Computed values

| Formula | Space group | System | Functional | Remark | Result |
|---|---|---|---|---|---|
| amorphous In-Ga oxide (In:Ga = 3:1) | - | O atom (bonded to 1 In and 2 Ga; 3.07 Å from the defect) at interstitial H (charge -1; as a hydroxyl; nearest metals In at 2.7 Å, In at 2.7 Å, In at 2.7 Å, Ga at 2.8 Å and In at 3.2 Å) | HSE06 on r2SCAN geometries | such values missed their lab check; a learned potential made the glass; metals trap two of the electrons, and in HSE06 such forms are almost never as stable as charge +1; includes a lasting rearrangement of the glass | quadrupole coupling C_Q of ¹⁷O 5.24 MHz |
| substitutional defect Sn_Mo in an unsupported 2H-MoTe2 sheet one monolayer thick | - | - | dielectric-dependent range-separated hybrid r2SCAN | a charge is only barely stable | highest stable charge 1 e; lowest stable charge -2 e |
| dissociation step *Al(C2H5)Cl → *AlCl + *C2H5 on the Al-terminated (001) facet of theta-phase CuAl2 | - | - | RPBE//rev-vdW-DF2 | - | activation barrier from the adsorbed reactant 0.61 eV |
| bare TiN(100) slab | - | bis(ethylcyclopentadienyl)ruthenium adsorbed on a full inhibitor layer of bis(dimethylamino)dimethylsilane (bound by SiMe2(NMe2)2 → SiC4H12N* + C2H6N*; 1.1 per nm²), lateral cell area: 1.78 nm² | r2SCAN+rVV10 | - | shortest distance from the molecule's H to the surface's Ti 3.22 Å; height of the precursor's Ru above the undisturbed layer's top heavy atom 2.7 Å; net Bader charge of the adsorbed molecule -0.02 e |
| F-terminated α-cristobalite SiO2(101) (4.9 F nm⁻²) | - | etch step (*O)SiF3 + HCl(g) → *OH + SiClF3(g) (HCl breaking the last Si-O back bond; once the site has reacted with 2 HF), periodic slab with a lateral area of 1.63 nm² | transition-state theory on HSE06-D3(BJ)//r2SCAN+rVV10 | r2SCAN+rVV10 missed its lab check on barriers | log10 of the rate of crossing the barrier in s⁻¹ (from the gas at 1 Torr, per free site, 25 °C) -16.7; log10 of the rate of crossing the barrier in s⁻¹ (from the gas at 1 Torr, per free site, 250 °C) -8.8; log10 of the rate of crossing the barrier in s⁻¹ (from the gas at 1 Torr, per free site, 600 °C) -4.5; log10 of the rate constant of crossing the barrier in s⁻¹ (from the adsorbed state, 25 °C) -11.1; log10 of the rate constant of crossing the barrier in s⁻¹ (from the adsorbed state, 250 °C) -1.6 |
| zinc-blende Ge0.5Si0.5 | - | rhodium at the germanium position (Rh_Ge), chemical potentials referenced to the elemental phases | HSE06 | not converged with the cell's size; a hybrid suits this metal reservoir poorly; not checked against measurements | formation energy with Fermi level in mid gap 0.32 eV; most stable charge with Fermi level in mid gap 0.00 e; formation energy with Fermi level at valence band top (charge +1) 0.00 eV; formation energy with Fermi level at valence band top (charge 0) 0.32 eV; formation energy with Fermi level at valence band top (charge -1) 1.01 eV |
| Ba | Fm-3m | r2SCAN structure | r2SCAN + spin-orbit coupling + Boltzmann transport with a constant mean free path | not checked against measurements; the lattice has imaginary phonons at 295 K in one or more functionals | transverse orbital magnetoresistance Δρ/ρ (averaged over three axes, with field times mean free path at 100 T nm) 3.7 %; transverse orbital magnetoresistance Δρ/ρ (averaged over three axes, with field times mean free path at 1000 T nm) 140 %; longitudinal orbital magnetoresistance Δρ/ρ (averaged over three axes, with field times mean free path at 100 T nm) 3.6 %; longitudinal orbital magnetoresistance Δρ/ρ (averaged over three axes, with field times mean free path at 1000 T nm) 87 % |
| a bilayer of WSSe (Se-W-S from the bottom) on MoSSe (S-Mo-Se from the bottom) in AbA CaC stacking | - | sites lettered from the bottom, anions in capitals, strained to a common lattice | rev-vdW-DF2 with spin-orbit coupling | not checked against measurements | valence band maximum relative to the vacuum above (at K) -5.801 eV; share of the valence band maximum on layer 1 from the bottom 0.00 %; share of the valence band maximum on layer 2 from the bottom 100 %; conduction band minimum relative to the vacuum above (at 0.55 of the way from Γ to K) -4.630 eV; share of the conduction band minimum on layer 1 from the bottom 58 %; share of the conduction band minimum on layer 2 from the bottom 42 % |
| ZnInGaO4 | R3m | Ge on In's site, ordered model, charge +1, no free-carrier scattering, averaged over directions | PBEsol (partly with r2SCAN force constants) + T-matrix and Boltzmann transport | the same calculation in r2SCAN missed its lab check on dopants that give free carriers; the defect's scattering is probably a little low; the real, disordered material conducts heat much less well | threshold defect concentration (lowering the lattice thermal conductivity at 300 K by 10%) 1.5e+20 cm⁻³ |
| OSiO adsorbed on Al/Co-terminated CoAl(110) | - | - | RPBE//rev-vdW-DF2 | the same calculation in rev-vdW-DF2 missed its lab check | formation energy (against H2O(g), SiH4(g) and H2(g)) -1.51 eV |
| gas-phase dissociation OSiMe3 → Si(O)Me2 + CH3 | - | parent molecule: trimethylsiloxyl radical | B2GP-PLYP-D3(BJ)//ωB97X-D3(BJ) | not checked against measurements | bond dissociation energy at 0 K 0.93 eV |
| interstitial Mg impurity in a-Si:H with hydrogen concentration of 10 at.% | - | q = +1, ensemble mean over amorphous models, lowest-energy site in each | r²SCAN | a learned potential made the glass; charge or spin leaves the guest in some cells | net spin moment 1 μB |
| otherwise H-terminated 4H-SiC(000-1) with bilayer steps | - | reaction H(g) + Cl* → HCl(g) (abstraction by a radical) at a surface Si atom at a step's edge, Si-H at a neighbouring site, 2.62 nm² periodic surface cell | r2SCAN+rVV10 | this method missed its lab check on barriers | activation barrier (from the adsorbed state) 0.46 eV; transition-state energy (relative to the separated reactants) 0.36 eV; reverse barrier (from the adsorbed products) 0.28 eV; overall barrier (largest rise from any state to a later one, desorption included) 0.46 eV |
| surface-bound SiH2Cl2 on silicon-terminated CoSi2(111) | - | - | optB88-vdW//rev-vdW-DF2 | the same calculation in rev-vdW-DF2 missed its lab check on binding energies | harmonic free energy of adsorption at 10 Pa (200 °C) 0.72 eV; harmonic free energy of adsorption at 10 Pa (300 °C) 0.95 eV; harmonic free energy of adsorption at 10 Pa (400 °C) 1.17 eV |
| amorphous Si3N4 with 4.3 NH2 and 4.3 NH per nm² | - | bis(ethylcyclopentadienyl)ruthenium adsorbed on a full inhibitor layer of benzoic acid (bound by PhCOOH + NH2* → C7H5O2* + NH3; 4.3 per nm²), less one molecule per cell,, 1.16 nm² cell, gas at 10 Pa | transition-state theory on HSE06-D3(BJ)//r2SCAN+rVV10 | not checked against measurements; one patch of a glass that a learned potential made; the slab has a lower form; with estimated vibrations | log10 of the equilibrium fractional coverage by the intact molecule, ignoring reactions (250 °C) -7.1 |
| one K atom on free-standing graphene with a trivacancy | - | - | r2SCAN+rVV10 | this method missed its lab check | binding energy (at its deepest site, against the free atom, positive if bound) 2.81 eV; energy relative to the free atom (at the transition state for passing through) 1.61 eV; energy relative to bulk K (at its deepest site) -1.89 eV; energy relative to bulk K (at the transition state for passing through) 2.53 eV; energy relative to an adatom on the pristine sheet (at its deepest site) -1.35 eV; energy relative to an adatom on the pristine sheet (at the transition state for passing through) 3.07 eV |
| Sr-substituted polar orthorhombic HfO2 with Sr on 3.12% of cation sites and 1.56% of the O sites vacant to compensate it | - | (001)-oriented film at +1% epitaxial strain, biaxial, one Hf31SrO63 special quasirandom structure, uniform switching in which polar layers become spacers and vice versa | LDA | the same calculation in r2SCAN+rVV10 missed its lab check; real films switch at far lower fields | intrinsic coercive field from the path's steepest slope (forward) 21.7 MV/cm; intrinsic coercive field from the path's steepest slope (backward) 15.9 MV/cm |
| gallium zinc oxide (amorphous, 2 Ga per 1 Zn) | - | O vacancy (charge +1; the missing O was bonded to 3 Ga; nearest metals Ga at 1.8 Å, Ga at 1.9 Å, Ga at 2.7 Å, Ga at 3.4 Å and Zn at 3.4 Å) | LAK on r2SCAN geometries | not checked against measurements; a learned potential made the glass; this form is never the stable one in HSE06 | standard deviation of the whole ESR pattern from In, Ga and H hyperfine splittings 69.4 mT; standard deviation of the whole ESR pattern from In, Ga and H hyperfine splittings (without the nucleus that adds most) 44.1 mT; participation ratio of the spin (as a share of a cell of about 170 atoms) 0.053 |
| amorphous SiOCN network in which 11% of the atoms are hydrogen (simulation cell Si40O40N18C10H14) | - | reaction Si-N + HF → Si-F + H-N of one molecule with one Si-N bond, bond with min. ETS among those tested | r2SCAN on r2SCAN+rVV10 geometries | barely checked against measurements; the glass is a bond-switching model; probably about 0.2 eV too low, to judge by coupled cluster on molecules; the molecule may have easier ways to react | activation barrier (from the molecule's lowest state beside the bond) 0.71 eV |
| Si2N2O | Cmc21, orthorhombic | phosphorus–hydrogen defect pair (P_Si–H_i), charge -1, spin 1/2, about C1 symmetry, nucleus: Si with 3 N at 1.64 to 1.75 Å and 1 O at 1.65 Å, 4.1 Å from the atom with the most spin | HSE06 | this charge is never the stable one | net spin on the atom (in its Voronoi cell) 0.008 electrons; net s spin on the atom (in its PAW sphere) 0.001 electrons; net p spin on the atom (in its PAW sphere) 0.003 electrons; net d spin on the atom (in its PAW sphere) 0.002 electrons |
| intact Hf–O bond near the amorphous HfO2/amorphous SiO2 interface | - | 2.1 Å into the amorphous HfO2 from interface 1, total charge 0, reaction: among the atoms of Hf-O + H2O, a step that breaks Hf-O, Hf-O, Hf-O and O-H and forms Hf-O, Hf-O, Hf-O, Hf-O, Hf-O and O-H | r2SCAN+rVV10 + transition-state theory with a kT/h prefactor | one path at one site in one model; a more direct path may be much lower; not checked against measurements | log10 of the zero-point-corrected forward rate per second (at 125 °C) -14.1; log10 of the zero-point-corrected forward rate per second (at 400 °C) -2.8; log10 of the zero-point-corrected reverse rate per second (at 125 °C) 4.0; log10 of the zero-point-corrected reverse rate per second (at 400 °C) 7.9 |
| α-quartz GeO2 | - | molybdenum at the germanium position (Mo_Ge), chemical potentials referenced to the elemental phases | r2SCAN with HSE06 band edges | not checked against measurements | formation energy with Fermi level in mid gap -0.41 eV; most stable charge with Fermi level in mid gap 2 e |
| gas-phase reaction MoCp2 + HOSiH2OSiH2OH → MoH(OSiH2OSiH2OH)Cp2 | - | second reactant: a molecular model of a pair of neighbouring silanols; surface modeled: silica | transition-state theory with Eckart tunneling on PBE0-D3(BJ)//ωB97X-D3(BJ) | not checked against measurements; a proton relay through the neighboring OH wasn't searched, and can be far lower; needs a change of spin, so may be far slower | log10 of the rate constant in cm³ molecule⁻¹ s⁻¹ (100 °C, singlet path, high-pressure limit) -18.2; log10 of the rate constant in cm³ molecule⁻¹ s⁻¹ (200 °C, singlet path, high-pressure limit) -18.0; log10 of the rate constant in cm³ molecule⁻¹ s⁻¹ (300 °C, singlet path, high-pressure limit) -17.9; log10 of the rate constant in cm³ molecule⁻¹ s⁻¹ (400 °C, singlet path, high-pressure limit) -17.8 |
| amorphous In-Ga-Zn oxide (In:Ga:Zn = 2:1:3) | - | In atom (bonded to 5 O; 3.60 Å from the defect) at an O vacancy holding one H (charge +1; as H on metal; the missing O was bonded to 2 In and 1 Zn; nearest metals Zn at 1.8 Å, In at 2.0 Å, In at 2.3 Å, In at 3.3 Å and Zn at 3.5 Å) | HSE06 on r2SCAN geometries | such values missed their lab check, which had only other elements; a learned potential made the glass | quadrupole coupling C_Q of ¹¹⁵In -145 MHz |
| Cu on Ga's site with added H near the interface of amorphous Al2O3 on amorphous InGaZnO4 | - | 1.9 Å into the amorphous InGaZnO4 from interface 1 | HSE06 | one site in one model; shallow levels aren't counted; includes a wider rearrangement of the stack; its depth differs with its charge | stable charge with the Fermi level at the VBM of amorphous InGaZnO4 3 e; stable charge with the Fermi level at the CBM of amorphous InGaZnO4 0.00 e |
| Al(CH3)2(ads) + TiCl4(ads) → Al(CH3)2Cl(ads) + TiCl3(ads) on Al-terminated γ-TiAl(110) | - | - | RPBE//rev-vdW-DF2 | this method puts whole depositions too far uphill; may include the slab's own magnetism | reaction energy (each species adsorbed separately) -0.02 eV |
| rearranged configuration of clean monoclinic HfO2(001) after HF adsorption at 2.8 molecules/nm² | - | lateral cell area of 1.05 nm² | r2SCAN+rVV10 | a rebuilt layer, which a real surface needn't reach; from a provisional projection | mean ICOHP of the intact back bonds to Hf before the modification (surface O bonded to 1 H of the added atoms) -7.05 eV; mean ICOHP of the intact back bonds to Hf after the modification (surface O bonded to 1 H of the added atoms) -4.36 eV |
| 0.25 ML O(fcc)/Ir(111)-(2×2) | - | Al atom (in C4H10AlO; bonded to O and C, and to O and Ir of the surface) of reacted AlMe2(OiPr) (split into C4H10AlO (on Ir and O) and CH3 (on O)), coverage = 0.98/nm2 | r2SCAN ΔSCF on r2SCAN+rVV10 geometries | its lab check passed, but had no case like this; its calibration, in a metal, may not carry over; other products may be lower | core-level Al 2p3/2 binding energy (from the Fermi level, calibrated to one measured line) 72.46 eV |
| fluorine-passivated α-Al2O3(0001) with 10.2 fluorine atoms per nm² | - | top Al atom (originally bonded to 3 F and 3 O) carrying 1 C2H5 (the surface has 1 F fewer), 1.37 nm² supercell with the surface rebuilt | r2SCAN+rVV10 | a state may be metastable; the starting site has a lower form; the surface has many rebuilt forms, and lower ones may exist | Bader charge of the Al atom 2.48 e; total Bader charge of the ligands -0.67 e; outward displacement of the Al atom 0.01 Å; length of the Al atom's shortest bond to the surface 1.82 Å; number of the Al atom's remaining bonds to the surface 4 |
| electron-impact dissociative attachment of CrOBr3 gas forming CrBr3 and O⁻ | - | - | ωB97M-V//ωB97X-D3(BJ) | not checked against measurements; unsure, as CCSD(T) disagrees | thermochemical threshold energy at 0 K 2.14 eV |
| the gas-phase oxygen transfer MoO2F2 + CO → MoOF2 + CO2 | - | - | CCSD(T)//ωB97X-D3(BJ) | the same calculation in ωB97M-V missed its lab check on activation energies; its basis overbinds saddles with such heavy atoms, so the barrier is probably too low | activation enthalpy at 298 K (from separated reactants, triplet path) 311.0 kJ/mol |
| monoclinic ZrO2 | P21/c, monoclinic | interstitial oxygen (O_i), charge -1, spin 1/2, about C1 symmetry, nucleus: Zr with 7 O at 2.06 to 2.29 Å, 3.19 Å from the atom with the most spin | r2SCAN on HSE06 geometries | this charge is never the stable one; the isotropic part lacks core polarization; in a test radical the isotropic part was over 25% off the all-electron value | axial ⁹¹Zr hyperfine coupling b (A∥ = a + 2b) 0.22 MHz |